| compound | symmetry | case | functional | remark | result |
|---|---|---|---|---|---|
| Ni2Al4Se | R-3m | - | r²SCAN | the magnetic order is undecided | largest atomic magnetic moment 0.15 Bohr magnetons; saturation magnetisation μ_0M_s 0.00 T; unsigned degree of spin polarisation at EF 0.00 %; energy advantage of parallel spin alignment over the best alternative arrangement -4 meV per magnetic atom |
| VO2Cl | P4/n | - | r2SCAN+rVV10 | - | net magnetization 0.0 Bohr magnetons per atom |
| LiCuZn4Al2O8 | Pm | - | HSE06 | - | calculated E_gap 1.8 eV |
| Mg4NbV4P15O48 | P1 | - | r2SCAN+U | - | bulk modulus B0 64 GPa |
| Ni4Ga2AlSi4P | P-42m | - | revTPSS | - | cell volume per atom 13 Å³/atom |
| Ta29AsN50(031) slab | Amm2 | - | r²SCAN | - | surface energy σ 1.5 J m-2 |
| YNiWO6 | Pna21 | element: Ni | PBEsol+U+V | - | mean Hubbard parameter U from linear-response calculations 10.11 eV; mean linear-response V (metal–ligand) 1.48 eV; d-projected weight at the valence-band maximum (VBM) within PBEsol+U+V 6 % |
| Rb12As4Se11 | P1 | - | HSE06+D3 | - | cell volume per atom 35 Å³/atom |
| BaTiN2 | P4/nmm | - | r²SCAN | - | cell volume per atom 16 Å³/atom |
| RbDyTe2 | R-3m | - | the study of doping limits (r2SCAN, against HSE06's band edges) | - | p-type doping limit above the VBM -0.55 eV; n-type Fermi-level limit below EC -0.80 eV |
| Na2BiSbO6(110) slab | Pnn2 | - | r²SCAN | may be polar | surface energy σ 0.9 J m-2 |
| Cu7GaAl6O14 | R-3 | - | HSEsol | - | net magnetization 0.0 Bohr magnetons per atom |
| Ba7LaCoFe3S16 | Pm | - | r2SCAN+rVV10 | - | formation enthalpy -1.6 eV/atom |
| CaY2HfTe6 | C2/m | - | r2SCAN+rVV10 | - | mass density 5.72 g/cm^3; decomposition energy (negative if stable) 49 meV per atom; cohesion energy 4.73 eV/atom |
| Ag15Cd8MoSi8Te8Se24 | P1 | - | r2SCAN+rVV10 | - | calculated E_gap 0.3 eV |
| Li2TbYTe4 | C2/m | - | r2SCAN+rVV10 | - | formation enthalpy -1.5 eV/atom |